Computed values

A neutral N interstitial defect in tetragonal Fe2CoAl (P4/mmm) (32-atom cell) was studied in PBE, where its DOS within ~0.4 eV of E_F equals 0.892 states/eV per atom, its spin polarization near E_F equals -52.65 %, its cell spin magnetic moment equals 42.85 μ_B and its maximum site-projected spin moment equals 2.410 μ_B.